Calculated properties

1. Ti transport along the Σ11 (332)/[1-10] symmetric tilt grain boundary in face-centred cubic Al: GGA-PBEsol (remark: the same calculation in r2SCAN missed its lab check) energy change on segregation from the lowest-energy site in bulk Al (negative if energetically favourable) -0.04 eV